Computed values

formula	space group	case	method	remark	result
monoclinic Ga₄PAsSb₂	Cm	+2.25% shear strain between [001] and [010]	PET-OMat-S (machine-learned potential)	-	strain energy E_s 1.343 meV per atom; shearing stress 0.750 GPa
titanium(IV) oxide(B)	C2/m	-0.5% uniaxial strain along [100]	GFN1-xTB (tight binding)	-	strain energy E_s 0.136 meV per atom; longitudinal stress in uniaxial tension (+) or compression (−) -0.860 GPa
TiWAl6	C2/m	-1% uniaxial strain along [100]	EAM (force field)	doubtful: it relaxed to a cell whose proportions differ from the given one's by over 8%	strain energy E_s 0.322 meV per atom; longitudinal stress in uniaxial tension (+) or compression (−) -0.638 GPa
rhombohedral ZnSnCl₆	R3̄	+3% biaxial strain in the (0001) plane	PBEsol	-	strain energy E_s 4.108 meV per atom; average in-plane normal stress (+ tensile, − compressive) 1.035 GPa
CaH2	Fm-3m	+1% biaxial strain in the (001) plane	r2SCAN	-	strain energy E_s 0.723 meV per atom; average in-plane normal stress (+ tensile, − compressive) 1.087 GPa
tetragonal yttrium orthoniobate	I4₁/a	+1% biaxial strain in the (001) plane	PET-MAD-S 1.6 (machine-learned potential)	-	strain energy E_s 2.425 meV per atom; average in-plane normal stress (+ tensile, − compressive) 3.073 GPa
monoclinic Mg₃WN₄	C2/m	+1% biaxial strain in the (001) plane	MACE-MPA-0 (machine-learned potential)	-	strain energy E_s 0.912 meV per atom; average in-plane normal stress (+ tensile, − compressive) 1.137 GPa
tetragonal AgInGa₅	P4/mmm	+2.4% biaxial strain in the (110) plane	r2SCAN	doubtful	strain energy E_s -1.024 meV per atom
trigonal CaMgPd₂Si₂	P3̄m1	+1% uniaxial strain along [11-20], other dimensions held	PET-OMAD-S (machine-learned potential)	-	strain energy E_s 1.124 meV per atom; longitudinal stress in uniaxial tension (+) or compression (−) 2.006 GPa
tetragonal FeCo₈	I4/mmm	-2% uniaxial strain along [100]	EAM (force field)	-	strain energy E_s 2.222 meV per atom; longitudinal stress in uniaxial tension (+) or compression (−) -3.811 GPa
Ba3SrNi4O8	Imm2	-1% uniaxial strain along [001]	r2SCAN	-	strain energy E_s 0.697 meV per atom; longitudinal stress in uniaxial tension (+) or compression (−) -1.330 GPa
monoclinic ZrTiN₂	C2/m	-4.5% uniaxial strain along [100], other dimensions held	PET-OMat-S (machine-learned potential)	-	strain energy E_s 29.56 meV per atom; longitudinal stress in uniaxial tension (+) or compression (−) -19.80 GPa